Formula  System  Functional  Remark  Activation energy from the adsorbed state [eV]  Apparent activation energy (TS relative to the separated reactants) [eV]  Reverse barrier [eV]  Overall energy barrier (largest rise from any state to a later one) [eV]
otherwise H-covered Si(110)  reaction Si2H6(g) → Si2H5* + H* (dissociative adsorption) at two bonded surface atoms (bare Ge and bare Ge), 1.25 nm² cell  r²SCAN+rVV10  this method missed its lab check on barriers  0.61  0.19  2.01  0.61